DFT results

Q: What does GGA-PBEsol give for GeO2 (C2/m) (+1% uniaxial strain along [001])?
A: The CBM effective mass is 0.54 mₑ.

Task: estimate the r²SCAN result for InGaB2P4 (P1).
Answer: formation enthalpy -0.13 eV/atom

Task: estimate the GGA-PBEsol result for hexagonal FeGe.
Answer: N(E) within ~0.2 eV of E_F 0.806 states/eV per atom, spin polarisation near the Fermi level -57.42 % and maximum atom-resolved spin moment 1.348 μB
Experiment gives FeGe (P6/mmm) an ordered moment of 1.7 μB (hexagonal, for Fe, neutron diffraction).

Task: estimate the r²SCAN result for Ca8Co (Fm-3m) (+1.5% strain along [110], no Poisson relaxation).
Answer: avg. NN distance r_NN 2.984 angstrom, shortest bond length from Ca to its first coordination sphere 2.707 angstrom and maximum first-shell Ca–neighbour separation r_max 3.999 angstrom

Task: estimate the r²SCAN result for TiNb3Pd12 (P-3m1).
Answer: formation enthalpy -0.44 eV/atom

Q: What does GGA-PBEsol give for Sr2TeSeV4O16 (C2/m) (pressure: 3 GPa)?
A: The volume is 14.1 Å^3/atom.

Q: What does r²SCAN give for Y4AlAs5 (I4/m)?
A: The calculated density is 5.320 g/cc, the avg. NN distance r_NN is 2.776 angstrom, the a-axis lattice constant is 9.040 angstrom, the lattice parameter c is 5.785 angstrom and the average nearest-neighbor distance at the 6-coordinate As site is 2.872 angstrom.

Q: What does GGA-PBEsol give for SrMgO4 (C2) (+1% biaxial strain in the (100) plane)?
A: The m_h* (harmonic average over directions) is 1.760 mₑ, the median optical transition energy is 9.414 eV, the E_strain is 1.180 meV/atom and the average in-plane stress (tensile positive) is 1.851 GPa.

Task: estimate the r²SCAN result for Cr2SnC (R3m).
Answer: volume 13.6 Å^3/atom

Task: estimate the LDA result for Al3Se2 (R-3m).
Answer: formation enthalpy -0.34 eV/atom

Q: What does r²SCAN give for IrTl2PO8 (Cmmm)?
A: The calculated density is 8.942 g/cc, the avg. NN distance r_NN is 1.839 angstrom, the a-axis lattice constant is 6.689 angstrom, the unit-cell parameter b is 6.959 angstrom, the lattice parameter c is 6.063 angstrom and the average nearest-neighbor distance at the 6-coordinate P site is 1.732 angstrom.

Task: estimate the r²SCAN result for Ba3FeSn2O9 (P-3m1).
Answer: net magnetization 0.27 μB per atom

Q: What does B3PW91 give for RbSbSeTe (R3m)?
A: The computed band-gap energy is 1.68 eV.

Task: estimate the GGA-PBEsol result for IrAl2 (Fm-3m).
Answer: c44 45.52 GPa, Poisson's ratio ν_H in the Hill approximation 0.370, longitudinal sound speed in the polycrystalline material 5.016 km/s, polycrystalline shear wave velocity 2.277 km/s and Debye characteristic temperature from elastic data 299.4 K

Task: estimate the r²SCAN result for CrCo3S4 (P-43m) ((001)-plane biaxial strain: +2%).
Answer: computed band-gap energy 0.00 eV

Task: estimate the GGA-PBEsol result for MnFe5Ni6 (Cmmm).
Answer: minimum optical phonon frequency ω_min at the Γ point (imaginary modes negative) 151.4 cm-1

Q: What does PBE+U give for EuTcGe (Pnma)?
A: The net magnetization is 2.28 μB per atom.

Task: estimate the MACE-MPA-0 (machine-learned potential) result for CaSc2Ni (P4/mmm).
Answer: volume 23.4 Å^3/atom

Q: What does r²SCAN give for PuSe2 (P4/nmm) ((001)-plane biaxial strain: +0.5%)?
A: The net magnetization is 1.64 μB per atom.

Task: estimate the GGA-PBEsol result for Mg2MnN3 (P-1).
Answer: volume 11.6 Å^3/atom

Task: estimate the LDA result for Y3NiLiCuAl3 (P-62c) (+0.8% biaxial strain in the (0001) plane).
Answer: N(E) within ~0.4 eV of E_F 0.808 states/eV per atom

Task: estimate the r²SCAN result for CoAg4Cu3 (P3m1) (-1.5% biaxial strain in the (10-10) plane).
Answer: lattice parameter c 17.51 angstrom, calculated density 9.839 g/cc, avg. NN distance r_NN 2.637 angstrom, shortest bond length from Co to its first coordination sphere 2.708 angstrom, maximum first-shell Co–neighbour separation r_max 2.776 angstrom and relative change in the (10-10) interplanar spacing 1.773 %

Q: What does PET-OMAD-S (machine-learned potential) give for In6PSb5 (Pmm2)?
A: The polycrystalline shear modulus in the Voigt-Reuss-Hill approximation is 20.00 GPa, the VRH-averaged elastic modulus E is 52.04 GPa, the Poisson's ratio ν_H in the Hill approximation is 0.301, the Vickers hardness (empirical model) is 3.020 GPa, the longitudinal sound speed in the polycrystalline material is 3.544 km/s and the polycrystalline shear wave velocity is 1.890 km/s.

Task: estimate the r²SCAN result for K2NiF4-type Ca2GeO4 ((100)-plane biaxial strain: +1.5%).
Answer: CBM effective mass 0.42 mₑ